Calculated properties

monoclinic AgGaO5S (space group C2/c) | r²SCAN | bulk modulus B: 94 GPa
triclinic Rb2O2F6 (space group P1) | r²SCAN | electron effective mass at 17° from the normal to the ab plane: 2.0 mₑ | electron effective mass at 18° from the b axis: 9.3 mₑ | m_e* at 3° from a: 23 mₑ
tetragonal PtZrH (space group P4/nmm) | r²SCAN | plasma frequency ω_p: 5.01 eV | root-mean-square Fermi velocity: 6.51 ×10⁵ m/s | product of resistivity and mean free path: 13.3 ×10⁻¹⁶ Ω m² | lowest Drude plasma frequency: 4.40 eV | highest plasma frequency ω_p in any direction: 5.29 eV | ρ_0λ along the best axis: 12.4 ×10⁻¹⁶ Ω m²
K2BaHg2Se4 (space group C2/m) | HSE06 | theoretical VBM–CBM gap: 1.53 eV
monoclinic Pt2PdB2 (space group Cc) | r²SCAN | atomic volume: 12.2 Å^3/atom
orthorhombic potassium tetrafluoroferrate(III) (space group Cmcm) | r2SCAN+U | shear elastic modulus: 25.6 GPa | Young's modulus: 65.5 GPa | ν: 0.28 | volumetric mass density: 3.10 g cm⁻³ | bulk modulus −V(∂P/∂V): 43.9 GPa | elastic anisotropy (universal index): 2.1
tetragonal Au4Sr2Ge3As (space group P-4m2) | r²SCAN | number of electrons in occupied 4s states per As atom: 1.9 | mean energy of the filled arsenic 4s states measured from the Fermi level: -11.01 eV | number of electrons in occupied 4p states per As atom: 3.8 | mean energy of the filled arsenic 4p states measured from the Fermi level: -3.63 eV
tetragonal Zr2La2O5Se2 (space group I4/mmm) | r2SCAN shifted to the HSE06 gap | long-wavelength index of refraction: 2.29 | ε_inf: 5.24 | n(589 nm): 2.39 | birefringence Δn at long wavelengths: 0.020 | birefringence at 589 nm: 0.032 | Abbe no.: 17
tetragonal La4GeBi2 (space group I-42d) | r2SCAN+rVV10 (remark: metallic, and in good metals electrons carry most of the heat) | Pugh's ratio B/G: 1.77 | P-wave velocity V_P: 3.40 km s⁻¹ | transverse sound velocity: 1.93 km s⁻¹ | average sound velocity: 2.14 km s⁻¹ | Debye temperature (Θ_D): 200 K | minimum lattice thermal conductivity κ_min: 0.40 W/m·K
tetragonal GaPd3Ca2Ge4 (space group P-4m2) | r²SCAN | wavelength at the reflectance minimum: 470 nm | R_min at the reflectivity dip: 40 %
monoclinic Cd2ZrF8·6H2O (space group C2/c) | r2SCAN+rVV10 | E_f: -1.91 eV per atom
orthorhombic Ga2PtPd2 (space group Cmc21) | r²SCAN | number of electrons in occupied 4d states per Pd atom: 9.3 | mean energy of the filled palladium 4d states measured from the Fermi level: -3.36 eV | number of electrons in occupied 5d states per Pt atom: 9.0 | mean energy of the filled platinum 5d states measured from the Fermi level: -3.54 eV | number of electrons in occupied 4s states per Ga atom: 1.1 | mean energy of the filled gallium 4s states measured from the Fermi level: -7.14 eV
BaMn2Ru4O11 (space group C2/c) | r2SCAN+U | plasma frequency ω_p: 1.11 eV | root-mean-square Fermi velocity: 1.37 ×10⁵ m/s | product of resistivity and mean free path: 59.9 ×10⁻¹⁶ Ω m² | lowest Drude plasma frequency: 0.87 eV | highest plasma frequency ω_p in any direction: 1.31 eV | ρ_0λ along the best axis: 45.9 ×10⁻¹⁶ Ω m²
NaBrO3 (space group P213) | r²SCAN | d_NN(Br–O): 1.66 angstrom | d_NN(Na–O): 2.40 angstrom
CaGaGe (space group Imm2) | r²SCAN | Bader volume averaged over Ca sites: 14.8 Å^3 | Bader volume averaged over Ga sites: 22.2 Å^3 | Bader volume averaged over Ge sites: 29.5 Å^3
UCr6P4 (space group P-6m2) | r²SCAN | N(E_F): 0.40 per eV per atom